DFT-PBEsol run on orthorhombic NaH3Si2O6 (space group #43) finished: ΔHf = -2.11 eV per atom
DFT-HSE06 run on orthorhombic Ta5Co (space group #65) (remark: doubtful: it includes the strain energy of another functional's geometry) finished: ΔHf = 0.11 eV per atom